Simulation summary

AlCuMn (P4/nmm, No. 129) / PBEsol+SOC / density of states within about 0.2 eV of the Fermi level: 0.632 states/eV per atom
HfSc3N4 (Cmmm, No. 65) / MACE-MPA-0 (machine-learned potential) / shear modulus (Hill average): 175.0 GPa / Young's modulus (Hill average): 414.0 GPa / Poisson's ratio (Hill average): 0.183 / longitudinal speed of sound in a polycrystal: 8.204 km/s / transverse speed of sound in a polycrystal: 5.113 km/s / elastic Debye temperature: 744.2 K
PbSnAu2Na2O4 (C2, No. 5) / HSE06 / theoretical smallest direct gap: 1.776 eV
ordered ZnS0.6Te0.2Se0.2 (P1, No. 1) / r2SCAN / theoretical band gap: 2.17 eV
ScAg2GaS4 (I-4) / HSE06 / energy of formation: -0.97 eV/atom
NbAgCo4 (F-43m) / BEEF-vdW (remark: doubtful) / net moment: 0.70 μB/atom
MnRu3La2 (R-3m, No. 166) / r2SCAN (remark: without LO-TO splitting) / top optical phonon: 216 cm-1
ordered In0.6Al0.4P0.8Sb0.2 (R3m, No. 160) / LDA (remark: doubtful: it includes the strain energy of another functional's geometry) / energy of formation: -0.24 eV/atom
Ga4VTa3 (Cm, No. 8) / r2SCAN / energy of formation: -0.22 eV/atom
CuSiSbS (R3m) / B3PW91 / theoretical band gap: 1.40 eV
Ca2SF2 (I4/mmm, No. 139) / r2SCAN / volume: 16.5 Å³/atom
Ag2GeS3 (Cc, No. 9) / HSE06 / lowest optical phonon at the zone centre (negative if imaginary): 25.96 cm⁻¹
Al5P2As2Sb (R3m) / HSE06 / mean electron mass: 0.32 m_e
Al3CuAgLa (P-6m2, No. 187), at the lattice parameters of LaAgCuZn3 / r2SCAN / mean distance to the nearest neighbour: 2.723 Å / mean distance from the Al site to its 8 nearest neighbours: 2.676 Å
B3NP2 (Imm2, No. 44) / PBEsol / energy of formation: -0.43 eV/atom
Ta6CN2 (P312, No. 149) / r2SCAN / resistivity from phonons at 300 K (in the basal plane): 30.50 μΩ cm / resistivity from phonons at 300 K (along c): 16.68 μΩ cm / electron-phonon coupling constant λ: 0.338 / electrons' mean free path at 300 K: 7.513 nm